## CsGdSe₂ [R3̄m]
r²SCAN+rVV10 results
largest atomic moment: 6.99 μB
magnetisation: 0.00 T
lead of parallel spins over the best other order: -2 meV per magnetic atom

## As₂KMn₂ [I4/mmm]
r²SCAN results
volume: 23 Å³/atom